Crystal	Case	Theory	Remark	net Bader charge of the silicon atom under attack [e]	QTAIM charge of the leaving C atom [e]
amorphous SiCN:H with a hydrogen content of 39 at.% (simulation cell Si36N22C28H54)	reaction Si-CH3 + H2S → Si-SH + CH4 of one molecule with one Si-CH3 bond, prior to the molecule's approach to one 1.86 Å bond taken as typical, where the attacked silicon bonds to 2 N and 2 C and the departing carbon to 3 H and 1 Si, making angles of 110°, 111° and 112° with the bond	r2SCAN+rVV10	the glass is a bond-switching model	2.98	-0.79